At the r²SCAN+rVV10//rev-vdW-DF2 level, the reaction Ru(tmm)* → Ru* + tmm* on Al-terminated RuAl(100) (tmm: trimethylenemethane) (remark: this method puts whole depositions too far uphill) shows a reaction energy for separately adsorbed reactants and products of 0.43 eV. At the optB88-vdW//rev-vdW-DF2 level, SiH3N(CH3)2 adsorbed on Si-terminated tetragonal MoSi2(112) (remark: the same calculation in rev-vdW-DF2 missed its lab check) shows a binding energy to the surface (negative if bound) of -1.30 eV and an energy of formation from CH<sub>4</sub>(g), NH<sub>3</sub>(g), SiH<sub>4</sub>(g) and H<sub>2</sub>(g) of 0.27 eV. At the optB88-vdW//r²SCAN+rVV10 level, the reaction IiPr → C9H15N2* + H* (by C-H scission, on the surface's metal atoms; IiPr = 1,3-diisopropylimidazol-2-ylidene) on clean TiN(100) surface (1.16 nm² periodic slab model) (remark: not checked against measurements) shows a ΔE<sub>r</sub> for forming the adsorbed products from the non-interacting reactants of -1.44 eV. At the CCSD(T)//ωB97X-D3(BJ) level, the gas-phase ion-pair formation e⁻ + TeH(SMe) → Te(SMe)⁺ + H⁻ + e⁻ (remark: not checked against measurements; a ground state's spin is unsure) shows a thermodynamic threshold energy at 0 K of 10.02 eV. At the ωB97M-V//ωB97X-D3(BJ) level, the gas-phase dissociation WCl3Br2 → WCl2Br2 + Cl (remark: not checked against measurements) shows a BDE at 0 K of 2.59 eV. According to DFT (r2SCAN), the recoil ejection of SiCl3 from the surface of slab of Si<sub>0.5</sub>Ge<sub>0.5</sub>(100)-(2×1) with each dimer atom capped by a single H and HCl subsequently added at an areal density of 2.4 nm⁻² (1.22 nm² cell, 0 K, initial velocity along the outward normal given to the whole SiCl<sub>3</sub> unit, which is anchored by 1 Si-Ge bond and whose Si sits 1.08 Å below the top atom) (remark: not checked against measurements) has a neutral SiCl<sub>3</sub> removal energy at frozen geometry of 2.75 eV. At the DFT (r2SCAN) level, substitutional copper on the indium site with additional hydrogen in the vicinity of the amorphous Al<sub>2</sub>O<sub>3</sub>/bixbyite In<sub>2</sub>O<sub>3</sub>(001) interface (depth into In<sub>2</sub>O<sub>3</sub> (bixbyite) from interface 1: 3.7 Å) (remark: one site in one model; the same calculation in HSE06 missed its lab check) shows an ε(+1/0) − E<sub>VBM</sub> of bixbyite In<sub>2</sub>O<sub>3</sub> of 0.79 eV. At the HSE06 on r²SCAN geometries level, a Ga atom (bonded to 5 O at 1.82 to 2.13 Å) in amorphous In-Ga oxide (In:Ga = 1:1) (defect-free, quenched sample 1) (remark: such values missed their lab check; a learned potential made the glass) shows a ⁷¹Ga NMR quadrupolar coupling parameter C_Q of 17.7 MHz.